Computed values

r2SCAN run on rhombohedral C5Si2Ti2W in R3m, #160, pressure: 2.5 GPa finished: lattice parameter a = 3.167 Å, unit-cell parameter c = 40.85 Å, density = 5.558 g/cm^3, ⟨dNN⟩ = 1.936 Å, shortest bond length from Si to its first coordination sphere = 1.872 Å, maximum distance from Si to its first-shell neighbors = 1.923 Å
r2SCAN run on tetragonal Ge2Ru3Zn in P4/mmm, #123, pressure: 9 GPa finished: lattice parameter a = 2.966 Å, unit-cell parameter c = 8.914 Å, density = 10.88 g/cm^3, ⟨dNN⟩ = 2.536 Å, average distance from the Ge site to its 8 nearest neighbors = 2.550 Å
r2SCAN run on orthorhombic AsBi6PSc8 in Immm, #71, -0.5% biaxial strain parallel to (100) finished: lattice parameter a = 8.272 Å, b-axis length = 8.302 Å, unit-cell parameter c = 11.67 Å, density = 7.126 g/cm^3, ⟨dNN⟩ = 2.849 Å, shortest bond length from Bi to its first coordination sphere = 2.923 Å
r2SCAN run on Sr2PbB3P3O15 in C2 finished: lattice parameter a = 11.92 Å, b-axis length = 6.884 Å, unit-cell parameter c = 6.848 Å, density = 4.421 g/cm^3, ⟨dNN⟩ = 1.613 Å, interaxial angle β in the conventional cell = 90.03 deg
r2SCAN run on monoclinic MoNbW in C2/m, #12, pressure: 8 GPa finished: lattice parameter a = 9.509 Å, b-axis length = 4.480 Å, unit-cell parameter c = 5.507 Å, density = 12.92 g/cm^3, ⟨dNN⟩ = 2.731 Å, shortest bond length from Mo to its first coordination sphere = 2.722 Å
r2SCAN run on orthorhombic ordered Ta0.625Nb0.375N in Amm2, #38 finished: lattice parameter a = 5.611 Å, b-axis length = 5.913 Å, unit-cell parameter c = 10.24 Å, density = 12.66 g/cm^3, ⟨dNN⟩ = 2.202 Å
r2SCAN run on monoclinic Ag2PdSn4 in C2/m, #12 finished: lattice parameter a = 13.05 Å, b-axis length = 4.346 Å, unit-cell parameter c = 5.721 Å, density = 8.423 g/cm^3, ⟨dNN⟩ = 2.750 Å, interaxial angle β in the conventional cell = 104.3 deg
r²SCAN+D3(BJ) run on trigonal NbS2Se4Sn2 in P3m1, #156, -2.4% biaxial strain parallel to (0001) finished: lattice parameter a = 3.517 Å, unit-cell parameter c = 19.29 Å, density = 5.710 g/cm^3, ⟨dNN⟩ = 2.630 Å, shortest bond length from Se to its first coordination sphere = 2.679 Å, maximum distance from Se to its first-shell neighbors = 3.506 Å